DFT results

Task: estimate the transition-state theory on r2SCAN+rVV10 result for an individual Ga atom on the (110) surface of Cu (remark: this method missed its lab check on barriers).
Answer: rate per path of hopping in the second easiest direction (25 °C) 0.0025 s⁻¹, rate per path of hopping in the second easiest direction (100 °C) 2.8 s⁻¹, rate per path of hopping in the second easiest direction (250 °C) 8400 s⁻¹ and rate per path of hopping in the second easiest direction (400 °C) 710000 s⁻¹

Q: What does transition-state theory on rev-vdW-DF2 with r2SCAN+rVV10's prefactor give for a single Co adatom on the clean (0001) surface of α-quartz SiO2, reconstructed into siloxane bridges (remark: the same calculation in r2SCAN+rVV10 missed its lab check on barriers; the search for paths was incomplete; the saddle is unconfirmed; only a scale, as the barrier is under 3 kT)?
A: The rate per path of hopping in the second easiest direction (100 °C) is 2.4e+11 s⁻¹, the rate per path of hopping in the second easiest direction (250 °C) is 5.3e+11 s⁻¹ and the rate per path of hopping in the second easiest direction (400 °C) is 8.1e+11 s⁻¹.

Q: What does transition-state theory on PBEsol with r2SCAN+rVV10's prefactor give for an adsorbed Cr monomer on Si(100)-(2×1) with one Cl at each end of every surface dimer (remark: the same calculation in r2SCAN+rVV10 missed its lab check on barriers; the adatom is metastable, as it's lower once it enters or rearranges the surface; the saddle lies beneath the surface)?
A: The rate per path of hopping in the second easiest direction (25 °C) is 1.4e+06 s⁻¹, the rate per path of hopping in the second easiest direction (100 °C) is 1.5e+07 s⁻¹, the rate per path of hopping in the second easiest direction (250 °C) is 2.1e+08 s⁻¹ and the rate per path of hopping in the second easiest direction (400 °C) is 9.2e+08 s⁻¹.

Q: What does transition-state theory on RPBE with PBEsol's prefactor give for an individual P atom on the (10-10) surface of Ru (remark: the same calculation in r2SCAN+rVV10 missed its lab check on barriers; the slab's magnetism may be an artefact)?
A: The rate per path of hopping in the second easiest direction (25 °C) is 1.1e-05 s⁻¹, the rate per path of hopping in the second easiest direction (100 °C) is 0.038 s⁻¹, the rate per path of hopping in the second easiest direction (250 °C) is 420 s⁻¹ and the rate per path of hopping in the second easiest direction (400 °C) is 73000 s⁻¹.

Task: estimate the transition-state theory on PBEsol with r2SCAN+rVV10's prefactor result for an individual Ta atom on the (211) surface of Mo (remark: the same calculation in r2SCAN+rVV10 missed its lab check on barriers).
Answer: rate per path of hopping in the second easiest direction (25 °C) 1.5e-35 s⁻¹, rate per path of hopping in the second easiest direction (100 °C) 4.5e-26 s⁻¹, rate per path of hopping in the second easiest direction (250 °C) 2.9e-15 s⁻¹ and rate per path of hopping in the second easiest direction (400 °C) 2.8e-09 s⁻¹

Q: What does transition-state theory on r2SCAN+rVV10 give for an individual Na atom on the (100) surface of W (remark: this method missed its lab check on barriers; the program warned about an electronic state; the slab's magnetism may be an artefact)?
A: The rate per path of hopping in the second easiest direction (25 °C) is 1.4e+10 s⁻¹ and the rate per path of hopping in the second easiest direction (100 °C) is 3.9e+10 s⁻¹.

Q: What does transition-state theory on rev-vdW-DF2 with r2SCAN+rVV10's prefactor give for an isolated Na atom on bare Ge(100) with tilted surface dimers in p(2×2) order (remark: the same calculation in r2SCAN+rVV10 missed its lab check on barriers; it lies within the top layers, so is no ordinary adatom)?
A: The rate per path of hopping in the second easiest direction (25 °C) is 1.5e+08 s⁻¹, the rate per path of hopping in the second easiest direction (100 °C) is 9.4e+08 s⁻¹, the rate per path of hopping in the second easiest direction (250 °C) is 7.6e+09 s⁻¹ and the rate per path of hopping in the second easiest direction (400 °C) is 2.4e+10 s⁻¹.